Calculated properties

| compound | case | method | remark | result |
|---|---|---|---|---|
| two GaSe-type Ga<sub>2</sub>SSe layers, S-Ga-Ga-Se (from the bottom) on Se-Ga-Ga-S (from the bottom), AbbA BccB stacked | site order: bottom to top, uppercase = anion | r2SCAN+rVV10 | not checked against measurements | interlayer spacing between the facing atomic planes 3.152 Å; electrostatic potential step (vacuum above minus below) -3.6 mV; interlayer shear mode of rigid layers 15.3 cm-1; interlayer breathing mode of rigid layers 27.4 cm-1; mean electrostatic potential at the upper layer's atoms minus the lower's -4.5 mV; electron transfer from the lower layer to the upper 0.45 ×10¹² cm⁻² |
| bilayer of BiTeBr (Br-Bi-Te from the bottom) on BiTeBr (Te-Bi-Br from the bottom) in AbC AbC stacking | site order: bottom to top, uppercase = anion | r2SCAN+rVV10 | not checked against measurements | interlayer spacing between the facing atomic planes 2.983 Å; interlayer shear mode of rigid layers 11.9 cm-1; interlayer breathing mode of rigid layers 21.4 cm-1 |
| AP-bilayer AlTe of the GaSe type in AbbA BaaB stacking | site order: bottom to top, uppercase = anion | r2SCAN+rVV10 | - | interlayer spacing between the facing atomic planes 3.628 Å; interlayer shear mode of rigid layers 12.3 cm-1; interlayer breathing mode of rigid layers 23.7 cm-1 |
| a bilayer of α-In2Se3-type In2S3 (fourfold side up) on α-In2Se3-type In2S3 (fourfold side down) in AbBcA BaCcB stacking | at +2% biaxial strain, sites lettered from the bottom, anions in capitals | optB86b-vdW | not checked against measurements | interlayer spacing between the facing atomic planes 2.843 Å; electrostatic potential step (vacuum above minus below) 3.0 mV; interlayer shear mode of rigid layers 16.6 cm-1; interlayer breathing mode of rigid layers 26.5 cm-1; mean electrostatic potential at the upper layer's atoms minus the lower's 3.0 mV |
| bilayer of ZrSSe (S-Zr-Se from the bottom) on ZrSSe (Se-Zr-S from the bottom) in AcB CaB stacking | site order: bottom to top, uppercase = anion | optB86b-vdW | not checked against measurements; sensitive to the choice of valence shells | interlayer spacing between the facing atomic planes 2.996 Å |
| bilayer GeI<sub>2</sub> stacked AbC AcB with one layer rotated in plane by 180° | site order: bottom to top, uppercase = anion | optB86b-vdW | not checked against measurements; sensitive to the choice of valence shells | interlayer spacing between the facing atomic planes 3.375 Å |
| bilayer of WSiGeN4 (N-Si-N-W-N-Ge-N from the bottom) in AbBcBbA BaAcAaB stacking | site order: bottom to top, uppercase = anion | optB86b-vdW | not checked against measurements | interlayer spacing between the facing atomic planes 2.831 Å; electrostatic potential step (vacuum above minus below) -1074.7 mV; interlayer shear mode of rigid layers 19.6 cm-1; interlayer breathing mode of rigid layers 27.3 cm-1 |
| bilayer of α-In2Se3-type Ga2Te3 (fourfold side down) in AbBcA BcCaB stacking | site order: bottom to top, uppercase = anion | DFT-LDA | not checked against measurements; rough, as the gap is nearly or fully closed; a layer's own planes slip at some shifts, so it may keep its form only by symmetry | interlayer spacing between the facing atomic planes 3.016 Å; electrostatic potential step (vacuum above minus below) -915.8 mV; interlayer shear mode of rigid layers 15.8 cm-1; interlayer breathing mode of rigid layers 21.8 cm-1 |
| antiparallel bilayer of H-WTe2 on HfS2 in AbC AcA stacking | stacking sequence read from the bottom up, capital letters denote anions, lattice-matched by strain | optB86b-vdW | not checked against measurements; rough, as the gap is nearly or fully closed; sensitive to the choice of valence shells | interlayer spacing between the facing atomic planes 3.163 Å |
| untwisted (0°) bilayer of CdCl<sub>2</sub> atop GaSe with the bottom-to-top stacking sequence AbbA BcA | stacking sequence read from the bottom up, capital letters denote anions, lattice-matched by strain | optB86b-vdW | not checked against measurements; sensitive to the choice of valence shells | interlayer spacing between the facing atomic planes 3.127 Å |
| an antiparallel bilayer of GaSe-type AlSe on GaSe in AbbA BaaB stacking | sites lettered from the bottom, anions in capitals, strained to a common lattice | optB86b-vdW | not checked against measurements; sensitive to the choice of valence shells | interlayer spacing between the facing atomic planes 3.275 Å |